Q: What does PBEsol ΔSCF on r2SCAN+rVV10 geometries give for a C atom (bonded to H and 2 C; one of 5 alike) of intact adsorbed aniline on amorphous Al2O3 with 7.2 F per nm² (coverage 0.90 per nm²) (remark: its lab check passed, but had no case like this; one small patch, and a learned potential made the glass; the surface is metastable, as it has a lower form; a bond of the surface opens)?
A: The E_B(C 1s) (adsorbate-free surface E_vac = 0, calibrated to one experimental line) is 290.91 eV.

Task: estimate the transition-state theory on HSE06-D3(BJ)//r2SCAN+rVV10 result for the reaction O-SiH3* + O3 → O-SiH2(OOOH)* (oxidant's insertion; following O-H* + SiH3(NiPr2) → O-SiH3* + HNiPr2; the grafted Si is bonded to one O of the surface) on SiO₂(101) surface (α-cristobalite) bearing 4.9 OH/nm² as single silanols (cell cross-section 1.63 nm² parallel to the surface) (remark: not checked against measurements; one determinant describes ozone poorly).
Answer: log10 of the reaction rate per free site in s⁻¹ from the gas at 1 Torr and 100 °C 0.2, log10 of the reaction rate per free site in s⁻¹ from the gas at 1 Torr and 200 °C 0.7, log10 of the reaction rate per free site in s⁻¹ from the gas at 1 Torr and 300 °C 1.0, log10 of the reaction rate per free site in s⁻¹ from the gas at 1 Torr and 400 °C 1.3, log10 k_ads→TS (k in s⁻¹) at 100 °C 7.8 and log10 k_ads→TS (k in s⁻¹) at 200 °C 8.7

Q: What does ωB97M-V//PBE0-D3(BJ) give for the gas-phase reaction ZrCp(NMe2)3 + HF → ZrF(NMe2)3 + CpH (remark: not checked against measurements)?
A: The ΔH(298 K) of reaction is -31.8 kJ/mol, the Gibbs free energy change of the reaction at 298 K and 1 bar is -46 kJ/mol, the Gibbs free energy change of the reaction at 500 K and 1 bar is -54 kJ/mol and the Gibbs free energy change of the reaction at 700 K and 1 bar is -62 kJ/mol.

Task: estimate the LDA result for polar orthorhombic (Pca21) ZrO2 with Y on 6.25% of the cation sites and compensating vacancies on 1.56% of the O sites ((111) film at +1% biaxial strain, one quasi-random Zr30Y2O63 cell, single domain, axis 1 the long one and 3 along the polarization as counted from fluorite) (remark: not checked against measurements).
Answer: effective thin-film piezoelectric coefficient d33,f (substrate-clamped, along the surface normal) 0.37 pm/V

Q: What does r2SCAN + T-matrix and Boltzmann transport give for Zn on C's site in 3C-SiC (F-43m) (charge +1, 3 unpaired electrons, no free-carrier scattering, 1e20 defects/cm³) (remark: this method missed its lab check on dopants that give free carriers; the defect's scattering is probably a little low; leaves out scattering by the defect's spin or reorientation; may not be converged in the phonon mesh)?
A: The κ_lat at 300 K with the defect modeled as a pure force-constant perturbation is 273 W m⁻¹ K⁻¹.

Q: What does PBEsol on r2SCAN geometries give for an extra La atom in amorphous Al2O3 (charge +1, Fermi level at mid-gap, mean over cells' lowest sites) (remark: not checked against measurements; a learned potential made the glass; charge or spin leaves the guest in some cells)?
A: The formation energy in the La-rich limit (bulk La reference) is -1.43 eV and the formation energy with μ_La set to the energy of an isolated La atom is -6.17 eV.

Q: What does r²SCAN give for a pair made of Si on the Ga site and a N self-interstitial in wurtzite gallium mononitride (charge 0, atom: N with 1 N at 1.44 Å, 1 Si at 1.66 Å and 1 Ga at 1.86 Å, part of the defect)?
A: The N Bader charge q (ground state) is -1.41 e and the defect-induced change in the Bader charge on nitrogen is 0.20 e.

Q: What does r²SCAN give for Re at the Σ13 (510)[001] symmetric tilt grain boundary in bcc Mo (most stable site, one solute atom per 0.76 nm²)?
A: The shortest Re-Mo distance from the solute is 2.54 Å, the Bader charge of the rhenium solute is -0.76 e and the Re solute Voronoi volume is 15.7 Å^3.

Task: estimate the PBEsol on rescaled r2SCAN geometries result for H trapped at a vacancy in W (Pm-3n) (the lowest of the inequivalent W sites, H next to 4 W).
Answer: interstitial H–vacancy binding energy without zero-point correction (positive = attractive) 0.93 eV and energy released when the vacancy captures an interstitial H atom (positive if exothermic, with r²SCAN zero-point correction) 1.02 eV

Task: estimate the optB88-vdW//r2SCAN+rVV10 result for the reaction [C2H5O]* + RuCp2 → C5H5* + [C2H5O]Ru(C5H5) (RuCp2 = bis(cyclopentadienyl)ruthenium) at a full inhibitor layer of ethanol (bound by EtOH → C2H5O* + ½ H2; 5.7 per nm²), less one molecule per cell, on bare Ru(0001) (1.57 nm² cell) (remark: not checked against measurements; the separated products may be too high).
Answer: reaction energy between isolated reactants and isolated products 1.44 eV

Task: estimate the LAK on r2SCAN geometries result for Fd-3m Ge_(1−x)Sb_x with x = 0.463% (2.0×10²⁰ substitutional Sb atoms per cm³) (non-SOC calculation, ordered array of neutral impurities, host at its undoped r2SCAN lattice constants, conduction band edge defined at L) (remark: the same calculation in HSE06 missed its lab check).
Answer: calculated Δ(E_C − E_V) of the pristine host with the same density n of jellium-compensated electrons -0.003 eV

Task: estimate the HSE06 result for a vacancy of Hf in HfSiO4 (I41/amd) (net spin 1 μB at charge -1 and 0 μB at charge -2) (remark: one charge is never the lowest (negative U); such energies were too low in their lab check).
Answer: vertical transition energy for radiative electron capture, initial charge state -1 4.16 eV, vertical excitation energy from the defect level to the CBM, initial charge state -2 6.76 eV, vertical emission energy for radiative hole capture at charge state -2 0.48 eV and vertical valence-band-to-defect transition energy, initial charge -1 3.09 eV

Q: What does PBEsol give for monoclinic (P21/c) ZrO2 with Y on 12.5% of the cation sites, Ce on 6.25% of the cation sites and compensating vacancies on 3.12% of the O sites (stress-free, one quasi-random Zr26Y4Ce2O62 cell)?
A: The shortest lattice parameter of the pseudocubic cell is 5.212 Å, the intermediate axis length of the pseudocubic unit cell is 5.224 Å and the max(a_pc, b_pc, c_pc) is 5.365 Å.

Task: estimate the HSE06 result for Al_Ga in free-standing monolayer GaS (remark: not checked against measurements).
Answer: formation energy when neutral (from fcc Al and solid Ga) -0.55 eV

Q: What does HSE06 give for Hf on the Pb site in tetragonal lead(II) titanate (P4mm, No. 99) (remark: spin-orbit coupling matters here, and is left out; less sure for a partly filled d or f shell; the host's gap is unsure)?
A: The (+2/+1) charge transition level above the VBM is 2.65 eV and the (+2/+1) charge transition level below the CBM is 0.50 eV.

Task: estimate the HSE06 result for hydrogen interstitial (H_i) in amorphous Ga-Zn oxide with Ga:Zn = 2:1 (remark: a learned potential made the glass; probably too shallow; leaves out levels buried in the valence band).
Answer: standard deviation among sites of the filled Kohn-Sham level of hydrogen, charge state -1 0.29 eV

Q: What does HSE06 on r2SCAN geometries give for Ge (Fd-3m) with In on 3.12% of the Ge sites (1.4×10²¹ cm⁻³) (periodic array of neutral dopants, at the undoped r2SCAN lattice, no spin-orbit coupling, conduction band edge taken at L) (remark: not checked against measurements)?
A: The Fermi energy below the valence band edge for jellium doping of the pure host to the same hole density is 0.492 eV.

Q: What does ωB97X-D3(BJ) give for the product complex of the gas-phase protolysis Ir(C2H4)2Cp + CH3OH → Ir(C2H4)2(CH3O) + CpH (singlet state)?
A: The length of the Ir–C bond that is cleaved in the reaction is 2.23 Å, the Mayer bond order of the Ir–C bond broken in the reaction is 1.09, the length of the H–O bond that is cleaved in the reaction is 4.82 Å, the Mayer bond order of the H–O bond broken in the reaction is 0.00, the d(Ir–O) for the bond formed by the reaction is 1.97 Å and the bond order (Mayer) of the Ir–O bond formed on going from reactants to products is 0.72.

Task: estimate the HSE06 result for a pair made of a missing As atom and H at an interstitial site in zinc-blende aluminium arsenide (F-43m, No. 216) (lowest-energy configuration for each charge state) (remark: not checked against measurements).
Answer: (+2/0) charge transition level above the VBM 0.88 eV, rate of change with pressure of E_T − E_V for the (+2/0) level -81 meV/GPa and shift per unit pressure of the (+2/0) trap depth measured from the conduction band edge, E_C − E_T 60 meV/GPa

Task: estimate the ωB97X-D3(BJ) result for gaseous ReO2Br⁻ (doublet, anion of: bromodioxorhenium).
Answer: Re–O distance (center to ligand) 1.711 Å, Re–Br distance 2.446 Å, Br–Re–O angle 118 deg and oxygen–rhenium–oxygen angle 124 deg

Task: estimate the scalar-relativistic r2SCAN result for an isolated neutral Ne–Hg atom pair (different orbitals for different spins, lowest state found).
Answer: expectation value of the S² operator with the atoms 0.6 Å apart 2.01, expectation value of the S² operator with the atoms 0.7 Å apart 2.02, expectation value of the S² operator with the atoms 0.8 Å apart 2.02, expectation value of the S² operator with the atoms 0.9 Å apart 2.01, expectation value of the S² operator with the atoms 1 Å apart 2.01 and expectation value of the S² operator with the atoms 1.1 Å apart 2.00

Q: What does PBEsol give for CaCu₄In (F-43m, No. 216) (remark: not checked against measurements)?
A: The spin-summed Fermi surface area is 26.4 Å⁻², the v_F (Fermi-surface average) is 6.03 ×10⁵ m/s and the electronic density of states at the Fermi energy, N(E_F) is 0.479 states/(eV atom).

Task: estimate the r2SCAN molecular dynamics result for the Ge recoil in Ge (germanium) (Fd-3m, No. 227) (E_PKA = 17.2 eV, single run, coordination 4 Ge, 144-atom box, 0 K, recoil angle ≈3° to [100] and 52° to a PKA-to-neighbor bond vector, impact parameter b = 1.9 Å for Ge 1.5 Å ahead).
Answer: ΔE_pot at 59.53 fs (relative to the pristine crystal) 8.94 eV, ΔE_pot at 89.51 fs (relative to the pristine crystal) 11.04 eV, ΔE_pot at 133.52 fs (relative to the pristine crystal) 12.70 eV, ΔE_pot at 201.02 fs (relative to the pristine crystal) 13.62 eV, ΔE_pot at 297.63 fs (relative to the pristine crystal) 11.22 eV and ΔE_pot at 446.23 fs (relative to the pristine crystal) 10.01 eV

Q: What does LAK on r2SCAN geometries give for an In atom (with a share of the trapped electrons; neighbours O at 2.19, 2.20, 2.24, 2.28 and 2.63 Å; nearest metal Ga at 2.78 Å; 1.84 Å from the defect) at an O vacancy (charge 0; the missing O was bonded to 2 In and 1 Ga; nearest metals Ga at 1.4 Å, In at 1.8 Å, In at 2.3 Å, Zn at 2.7 Å and Zn at 3.4 Å) in a-In–Ga–Zn–O with cation ratio In:Ga:Zn = 4:2:3 (remark: such values missed their lab check, which had only other elements; a learned potential made the glass; the sign means little, as η is near 1)?
A: The QCC C_Q for In-115 is -241 MHz and the η_Q is 0.92.

Task: estimate the r2SCAN-D4/SMD//B3LYP-D4 with no outer waters result for the aqueous conversion of [In(C4H4O6)(H2O)4]⁺ (octahedral, singlet, ligand bound by 1 alcohol O and 1 carboxyl O, protonated at alcohol O and carboxyl O) to [In(C4H5O6)(OH)(H2O)4]⁺ (octahedral, singlet, ligand bound by 1 carboxyl O, protonated at alcohol O ×2 and carboxyl O) (balanced by liquid water; ligand, in any protonation state: L-tartrate) (remark: not checked against measurements).
Answer: Gibbs energy change under standard-state conditions at 25 °C 11.3 kJ/mol

Q: What does LAK on r2SCAN+rVV10 geometries give for niobium-doped 2H-WS₂ (P63/mmc) at a doping level of 5.7×10²⁰ atoms/cm³ (3.12% W-site substitution) (layered bulk, periodic dopants (q = 0), undoped r2SCAN+rVV10 cell, w/o SOC) (remark: not checked against measurements)?
A: The band velocity at E_F normalised to the undoped value after correction for band folding by the dopant array is 0.98, the Bloch character of the unfolded band at the Fermi energy is 86 %, the niobium admixture in the band at the Fermi energy is 5.7 % and the fraction of the band on the replaced host atom prior to doping, at the Fermi surface is 2.1 %.

Q: What does PBE0-D3(BJ)//ωB97X-D3(BJ) give for the gas-phase dissociation Au(PMe3) → Au + PMe3 (remark: not checked against measurements)?
A: The energy required to break the bond at T = 0 K is 1.45 eV.

Task: estimate the HISS result for an O vacancy in amorphous Ga2O3 (180-atom sample no. 2, Fermi level at the conduction band minimum, against ½O2) (remark: a learned potential made the glass; not checked against measurements).
Answer: E_f at the most stable site (q = +2) 4.50 eV and E_f at the most stable site (q = 0) 3.11 eV

Q: What does HSE06 give for C on the Sc site in ordered Sc₀.₁₂₅Al₀.₈₇₅N (Cm, No. 8) (atomically ordered alloy, each species in equilibrium with its pure elemental phase) (remark: a hybrid suits this metal reservoir poorly; not checked against measurements)?
A: The midgap formation energy is 6.16 eV, the q minimizing the formation energy E_f(q) at E_F = E_g/2 above the VBM is 1 e, the E_form at the VBM (q = +1) is 3.47 eV and the E_form at the VBM (q = -1) is 11.92 eV.

Q: What does PBE0-D3(BJ) give for the gas-phase reaction Si(nPr)Cl3 → SiCl3 + nPr?
A: The ΔH_diss(298 K) of the bond is 364.8 kJ/mol and the ΔS of reaction at T = 298 K and p = 1 bar is 195 J/(mol K).

Q: What does rev-vdW-DF2//r2SCAN+rVV10 give for the reaction Zn* + 2 CH3COOH(g) → Zn vacancy holding 2 H + Zn(CH3COO)2(g) at a top Zn atom (originally bonded to 3 O) on wurtzite-type ZnO(10-10), clean surface (simulation cell with a 1.34 nm² cross-section parallel to the surface) (remark: r2SCAN+rVV10 missed its lab check on which materials etch)?
A: The energy change of the overall reaction per etched atom is -0.40 eV.

Q: What does B2GP-PLYP-D3(BJ)//ωB97X-D3(BJ) give for the gas-phase dissociative ionization e⁻ + Ru(NMe2)3 → Ru(NMe2)2 + NMe2⁺ + 2 e⁻ (remark: not checked against measurements; a ground state's spin is unsure; the ion is taken intact, though it has a lower isomer)?
A: The 0 K thermochemical threshold energy is 11.99 eV.